At the HSE06 on r2SCAN geometries level, a Zn atom (neighbours O at 1.98, 1.99 and 2.00 Å; H at 1.60 Å; nearest metal Zn at 2.75 Å; 1.6 Å from the defect) at an O vacancy holding one H (charge -1; as H on metal; the missing O was bonded to 1 Ga and 3 Zn; nearest metals Zn at 1.8 Å, Zn at 1.9 Å, Zn at 2.0 Å, Ga at 3.0 Å and In at 3.3 Å) in amorphous InGaZnO4 (remark: such values missed their lab check; a learned potential made the glass; it may ionize in a larger cell; metals trap two of the electrons, and in HSE06 such forms are almost never as stable as charge +1) shows a nuclear quadrupole coupling constant C_Q of ⁶⁷Zn of -20.0 MHz and a quadrupolar asymmetry parameter η_Q of 0.35.